{"formula": "bare, unpassivated (110) RuAl", "case": "surface Ru atom (bonded to 6 Al and 4 Ru, and to Cl of the adsorbate; 0.1 Å above the adsorbate-free surface's top heavy atom; one of 2 alike) beside intact adsorbed BCl3, coverage 1.00 per nm²", "xc": "RPBE ΔSCF on r²SCAN+rVV10 geometries", "remark": "its lab check passed, but had no case like this; at best metastable, as a reacted form is lower", "ruthenium 3d5/2 core-electron binding energy shift (ΔCEBE) from the same level in the substrate [eV]": 0.00}